Q: What does r2SCAN ΔSCF on r2SCAN+rVV10 geometries give for a Sb atom (bonded to 3 Br) of gaseous antimony tribromide (SbBr3) (free molecule) (remark: its lab check passed, but lacked some of these elements)?
A: The XPS chemical shift of Sb 3d5/2 vs. Sb bonded to 3 H in SbH3(g) is 1.71 eV, the Sb 3d5/2 CLS in the initial-state approximation, relative to Sb bonded to 3 H in an isolated SbH3 molecule is 2.39 eV and the final-state term of ΔBE(Sb 3d5/2) vs. gas-phase SbH3 (reference Sb bonded to 3 H) is -0.68 eV.

Task: estimate the r2SCAN ΔSCF on r2SCAN+rVV10 geometries result for a Sb atom (bonded to 3 O) of gaseous triethoxoantimony (Sb(OEt)3) (free molecule) (remark: its lab check passed, but lacked some of these elements).
Answer: XPS chemical shift of Sb 3d5/2 vs. Sb bonded to 3 H in SbH3(g) 0.35 eV, Sb 3d5/2 CLS in the initial-state approximation, relative to Sb bonded to 3 H in an isolated SbH3 molecule 0.72 eV and final-state term of ΔBE(Sb 3d5/2) vs. gas-phase SbH3 (reference Sb bonded to 3 H) -0.37 eV

Task: estimate the HSE06 ΔSCF on r2SCAN+rVV10 geometries result for a Sb atom (bonded to 3 C) of gaseous trimethylantimony (SbMe3) (isolated molecule) (remark: its lab check passed, but lacked some of these elements).
Answer: XPS chemical shift of Sb 3d5/2 vs. Sb bonded to 3 H in SbH3(g) -1.15 eV

Q: What does HSE06 ΔSCF on r2SCAN+rVV10 geometries give for a Sb atom (in C6H19N3Sb; bonded to 3 N, and to O of the surface) of reacted Sb(NMe2)3 (turned into C6H19N3Sb (with H from the slab, on O)) on α-cristobalite SiO2(101) with 4.9 single silanols per nm² (coverage 0.61 per nm²) (remark: not checked against measurements; other products may be lower; less sure, as electrons probably drifted into a level that the hole pulls down)?
A: The core-level Sb 3d5/2 binding-energy shift (relative to Sb bonded to 3 N in gaseous Sb(NMe2)3) is 0.61 eV.

Q: What does PBEsol ΔSCF on r2SCAN+rVV10 geometries give for a Sb atom (bonded to 3 Si) of gaseous tris(trimethylsilyl)antimony (Sb(SiMe3)3) (free molecule) (remark: its lab check passed, but lacked some of these elements)?
A: The XPS chemical shift of Sb 3d5/2 vs. Sb bonded to 3 H in SbH3(g) is -2.50 eV.